DFT results

GGA-PBEsol predicts that Ca₂ScTaO₆ (calcium scandium tantalum oxide) (space group No. 123) (remark: doubtful) has an electron effective mass of 0.42 m_0.
SevenNet-l3i5 (machine-learned potential) gives Sn₂Ge₂Si₃ (space group No. 160) (+0.8% (0001) biaxial strain) a strain energy per atom of 1.153 meV atom⁻¹ and a mean in-plane stress σ∥ (positive = tensile) of 0.910 GPa.
M05 gives SrB₂O₃F₂ (space group No. 157) a computed energy band gap of 10.93 eV.
TM gives Ta₄VMn₅ intermetallic (space group No. 123) (remark: doubtful: it includes the strain energy of another functional's geometry) a formation energy of -0.27 eV atom⁻¹.
GGA-PBEsol predicts that Li₂MgC₂O₆ (space group No. 148) has a hole effective mass (harmonic mean over directions) of 3.961 m_0.
r²SCAN gives CaYLi₂Ga₂ intermetallic (space group No. 164) a crystallographic density Dx of 3.476 g/cm³, a mean nearest-neighbor separation of 2.866 Å, a lattice constant a of 4.662 Å, a unit-cell parameter c of 7.164 Å and an average distance from the Ga site to its 3 nearest neighbors of 2.694 Å.
PET-OMat-S (machine-learned potential) predicts that CoAuCu₄ intermetallic (space group No. 47) (remark: without LO-TO splitting) has a top zone-centre optical mode of 241 cm^-1.
rev-vdW-DF2 gives ScSeCl (space group No. 59) (keeping the ScSCl lattice) a computed energy band gap of 1.03 eV.
LDA (VWN) predicts that NaTaF6 (space group P42/mcm) has a computed energy band gap of 6.23 eV.
r²SCAN gives Ca2ScRuO6 (space group C2/m) (on the lattice of Sr2ScRuO6) a maximum local spin moment of 2.079 μB.
GGA-PBEsol gives CuAg₃Hg₂Si₂S₈ (space group No. 1) a hole effective mass (harmonic mean over directions) of 0.496 m_0.
PET-OMat-S (machine-learned potential) gives Au₉In₄ intermetallic (space group No. 215) (-1.5% (001) biaxial strain) a strain energy per atom of 0.791 meV atom⁻¹ and a mean in-plane stress σ∥ (positive = tensile) of -0.377 GPa.
B3PW91 predicts that PbBPO5 (space group P3121) (+2.4% biaxial strain in the (10-10) plane) has a computed energy band gap of 6.18 eV.
GGA-PBEsol predicts that MnCr₄Al intermetallic (space group No. 216) has a V/N of 11.9 Å³/atom.
HSE gives Sr₃Ta₂TiO₉ (strontium tantalum titanium oxide) (space group No. 164) (remark: without LO-TO splitting) a top zone-centre optical mode of 763 cm^-1.
r2SCAN+D3(BJ) predicts that SnPt₂Se₆ (tin platinum selenide) (space group No. 12) (+1% [010] uniaxial strain) has a V/N of 23.4 Å³/atom.
PET-OMat-S (machine-learned potential) gives Pd₅ZnAl₂ intermetallic (space group No. 65) a formation energy of -0.73 eV atom⁻¹.
r²SCAN gives YTaGa intermetallic (space group No. 129) a DOS within ~0.2 eV of EF of 0.484 states/eV per atom.
r²SCAN predicts that Pb₇Se₃Te₄ (space group No. 166) (-0.8% [0001] uniaxial strain) has a mean transverse normal strain of 0.271 %.
HSE gives Hf₄Pt₃Ag intermetallic (space group No. 6) a computed energy band gap of 0.00 eV.
HSE gives GdY₂Zn₆Al₆ intermetallic (space group No. 69) a formation energy of -0.44 eV atom⁻¹.
MACE-MPA-0 (machine-learned potential) predicts that Rh5Co (space group P4/mmm) (-1% uniaxial strain along [001]) has a V/N of 13.7 Å³/atom.
HSE06+D3 gives C₈H₈ClNO₆ (space group No. 2) (under 4 GPa pressure) an electron effective mass of 2.10 m_0.
SevenNet-0 (machine-learned potential) gives Si₄CSn₃ (space group No. 160) (under 3 GPa pressure) (remark: doubtful: it relaxed to a cell whose proportions differ from the given one's by over 8%) a V/N of 21.5 Å³/atom.